According to rev-vdW-DF2, an ordered monolayer of the amine C8H19N (R-NH2 → RNH2*, R = octyl) on bare Mo(110) (4.09 molecules per nm², 2 per cell) (remark: not checked against measurements) has a per-molecule reaction energy ΔEr (from the uncoated surface and gaseous reactant, ΔEr < 0 favorable) of -1.64 eV, a reaction energy per unit area relative to the uncoated surface and gas-phase molecules (negative = favorable) of -6.7 eV/nm² and a Φ_bare of 4.84 eV.

At the rev-vdW-DF2 level, an ordered monolayer of the aminosilane C8H21NSi (O-H* + R-SiMe2(NMe2) → O-SiMe2R* + HNMe2, R = butyl) on α-quartz SiO2(0001) slab with a geminal hydroxyl coverage of 9.7 OH/nm² (molecular coverage 1.95 nm⁻², 2 per periodic cell) (remark: not checked against measurements) shows a per-molecule reaction energy ΔEr (from the uncoated surface and gaseous reactant, ΔEr < 0 favorable) of -0.81 eV and a reaction energy per unit area relative to the uncoated surface and gas-phase molecules (negative = favorable) of -1.6 eV/nm².

At the optB88-vdW on rev-vdW-DF2 geometries level, an ordered monolayer of the thiol C2H6S (R-SH → RS* + H*, R = ethyl, H* on a surface anion) on clean (-111) surface of monoclinic HfO2 (molecular coverage 4.58 nm⁻², 2 per periodic cell) (remark: not checked against measurements; protons moved, so the layer isn't quite the equation's product) shows a per-molecule reaction energy ΔEr (from the uncoated surface and gaseous reactant, ΔEr < 0 favorable) of -1.39 eV.

According to optB88-vdW on rev-vdW-DF2 geometries, an ordered monolayer of the carboxylic acid C7H6O2 (R-COOH → RCOO* + ½ H2, R = phenyl) on bare Cu(111) surface (molecular coverage 5.21 nm⁻², 2 per periodic cell) (remark: not checked against measurements) has a per-molecule reaction energy ΔEr (from the uncoated surface and gaseous reactant, ΔEr < 0 favorable) of -1.09 eV.

According to rev-vdW-DF2, an ordered monolayer of the phosphonic acid C10H6F17O3P (R-PO(OH)2 → RPO3H* + H*, R = 1H,1H,2H,2H-perfluorodecyl, H* on a surface anion) on TiO2(101) (anatase, clean surface) (molecular coverage 2.07 nm⁻², 2 per periodic cell) (remark: not checked against measurements) has a per-molecule reaction energy ΔEr (from the uncoated surface and gaseous reactant, ΔEr < 0 favorable) of -2.67 eV and a reaction energy per unit area relative to the uncoated surface and gas-phase molecules (negative = favorable) of -5.5 eV/nm².

According to rev-vdW-DF2, an ordered monolayer of the thiol C12H10S (R-SH → RS* + ½ H2, R = biphenyl-4-yl) on bare Au(111) surface (molecular coverage 4.58 nm⁻², 2 per periodic cell) (remark: not checked against measurements; without the metal adatoms that real thiolates bind; without the herringbone reconstruction) has a per-molecule reaction energy ΔEr (from the uncoated surface and gaseous reactant, ΔEr < 0 favorable) of -1.05 eV and a reaction energy per unit area relative to the uncoated surface and gas-phase molecules (negative = favorable) of -4.8 eV/nm².

According to BEEF-vdW on rev-vdW-DF2 geometries, an ordered monolayer of the phosphonic acid C6H7O3P (R-PO(OH)2 → RPO3H* + ½ H2, R = phenyl) on bare Ru(0001) surface (molecular coverage 4.54 nm⁻², 2 per periodic cell) (remark: not checked against measurements) has a per-molecule reaction energy ΔEr (from the uncoated surface and gaseous reactant, ΔEr < 0 favorable) of -1.67 eV and a Φ_bare of 5.23 eV.

According to rev-vdW-DF2, an ordered monolayer of the phosphonic acid C12H27O3P (R-PO(OH)2 → RPO3* + H2, R = dodecyl) on bare W(110) surface (molecular coverage 4.72 nm⁻², 1 per periodic cell) (remark: not checked against measurements) has a per-molecule reaction energy ΔEr (from the uncoated surface and gaseous reactant, ΔEr < 0 favorable) of -4.35 eV, a reaction energy per unit area relative to the uncoated surface and gas-phase molecules (negative = favorable) of -20.5 eV/nm² and a Φ_bare of 5.07 eV.